| Compound | Symmetry | Case | Theory | Result |
|---|---|---|---|---|
| LaCu$_6$As$_2$ | P4/mmm | - | mBEEF | density of states within about 0.2 eV of the Fermi energy 0.329 states/eV per atom |
| In$_3$BN$_2$P$_2$ | P3m1 | - | MS1 | density of states within about 0.2 eV of the Fermi energy 0.085 states/eV per atom |
| FeCoSe | P-3m1 | - | r²SCAN+D3(BJ) | density of states within about 0.2 eV of the Fermi energy 0.414 states/eV per atom; spin polarisation near the Fermi level -74.69 %; maximum local spin moment 2.973 μ_B |
| NpCuPO | P4/nmm | +2.4% uniaxial strain along [001], other dimensions held | HSE | density of states within about 0.2 eV of the Fermi energy 0.147 states/eV per atom; spin polarisation near the Fermi level 85.90 %; maximum local spin moment 2.685 μ_B |
| SnPd$_4$In | Cmmm | - | HSEsol | density of states within about 0.2 eV of the Fermi energy 0.300 states/eV per atom |
| MoNi$_3$ | Pmmm | - | LDA (VWN) | density of states within about 0.2 eV of the Fermi energy 1.052 states/eV per atom; mean magnitude of the group velocity on the Fermi surface 2.830 10⁵ m/s |
| InH$_3$ | R-3c | 10 GPa | GGA-PBEsol | density of states within about 0.2 eV of the Fermi energy 0.035 states/eV per atom |
| Hf$_5$ZrZn$_2$O$_2$ | Amm2 | 16 GPa | GGA-PBEsol | density of states within about 0.2 eV of the Fermi energy 0.633 states/eV per atom |